Calculated properties

* Se replacing Ge or Si at the interface of SiO2 grown on Si0.5Ge0.5(001), 0.81×10¹⁴ per cm²: r2SCAN (remark: another sort of site lies lower; an idealized interface; this method failed its lab check) upward shift of the SiO2 band edges relative to those of Si0.5Ge0.5 caused by the dopant -0.14 eV
* Zr2Si on top of Si(100), with segregated S: r2SCAN interfacial energy γ 0.41 J/m2
* PdSe2(001) on top of SrN6(001): r²SCAN+rVV10 with HSE06 band edges valence band lineup (PdSe2 measured from SrN6) 2.77 eV
* ScPd on top of c-BN(110): r2SCAN interfacial energy γ 2.51 J/m2
* Cmcm VB(001) on I23 Bi12SiO20(110): r²SCAN+rVV10 shortest film–substrate distance 1.41 Å, interface dipole (ID) 0.63 eV
* I4/mmm Bi2O2Se(103) on F-43m ZnS(110): r²SCAN+rVV10 with HSE06 band edges valence band lineup (Bi2O2Se measured from ZnS) 0.61 eV
* CaF2(110) (fluorite type) with a Li(110) overlayer: r²SCAN+rVV10 (remark: this method failed a lab check: a work of adhesion's change between two substrates) work of interfacial separation per unit area 0.87 J/m2, work of adhesion (limited to the metal's work of cohesion) 0.87 J/m2, Young–Dupré contact angle 54 °
* Sr0.6Ta0.4O1.6/4H-SiC: r²SCAN with hybrid band edges (remark: a learned potential made the glass; this method failed a lab check: barrier for electrons) electron barrier height -0.129 eV
* ZrFe2 on top of 4H-SiC(000-1): r²SCAN with HSE06 band edges (remark: this method failed its lab check) Schottky barrier to the conduction band 1.70 eV, Schottky barrier to the valence band 1.43 eV
* Ta3AlC2(0001)/Ge(111) interface: r²SCAN+rVV10 with HSE06 band edges (remark: this method failed a lab check: a barrier's change between two metals on one substrate) Schottky barrier to the conduction band 0.48 eV, Schottky barrier to the valence band 0.19 eV
* ZnGeP2(110) on top of AgAlS2(110): r²SCAN+rVV10 with dielectric-dependent hybrid r²SCAN band edges (remark: this method missed its lab check) valence band lineup (ZnGeP2 measured from AgAlS2) 1.32 eV, conduction band lineup (ZnGeP2 measured from AgAlS2) -0.61 eV
* Nb3Ir on top of Si(100): r²SCAN with HSE06 band edges (remark: this method failed its lab check) Schottky barrier to the conduction band 0.53 eV, Schottky barrier to the valence band 0.59 eV